First-principles data

r2SCAN+rVV10 run on amorphous SiO₂ surface bearing 4.1 OH per square nanometer, etch step (*O)SiF3 + H(g) → *OH + SiF3(g) (H• breaking the last Si-O back bond, from the O side; once the site has reacted with 2 HF), at a site with one Si that starts bonded to F at 1.56, F at 1.57, F at 1.57 and O at 1.60 Å, whose 1.60 Å bond breaks, 1.45 nm² cell (remark: one patch of a glass that a learned potential made; one site of one small amorphous model; the surface is metastable, as it has a lower form) finished: E_HOMO − E_vac of the slab before reaction = -8.19 eV, vacuum-aligned LUMO level of the starting slab = -1.76 eV, highest occupied energy level of the slab relative to vacuum after the reaction step and removal of any gaseous product = -7.99 eV, E_LUMO of the reacted slab (E_vac = 0, any gas product removed) = -1.54 eV
r2SCAN+rVV10 run on Ge(110) with a single fluorine atom chemisorbed on each first-layer germanium atom, etch step (*Ge)(*GeF)GeF2 + HF(g) → (*Ge)GeF3 + *GeHF (HF breaking the Ge-Ge chain bond; once the site has reacted with 1 F2), 1.36 nm² cell (remark: its k-points omit Γ, so the gap may be too wide) finished: E_HOMO − E_vac of the slab before reaction = -7.65 eV, vacuum-aligned LUMO level of the starting slab = -5.65 eV
r2SCAN+rVV10 run on amorphous Si₃N₄ with F and NH surface densities of 4.3 and 4.3 nm⁻², respectively, etch step (*N)2SiF2 + ClF3(g) → (*N)SiF3 + *N(ClF2) (ClF3 breaking the Si-N back bond; once the site has reacted with 1 HF), at the Si that starts bonded to F at 1.58, F at 1.58, N at 1.72 and N at 1.74 Å, whose 1.72 Å bond breaks, 1.16 nm² cell (remark: one patch of a glass that a learned potential made; one site of one small amorphous model; the surface is metastable, as it has a lower form) finished: E_HOMO − E_vac of the slab before reaction = -6.28 eV, vacuum-aligned LUMO level of the starting slab = -2.10 eV, change in the slab's outward dipole per simulation cell on going from the unreacted surface to the saddle point = -1.06 e Å, Hirshfeld atomic charge q(N) of the reacting atom at the TS = -0.32 e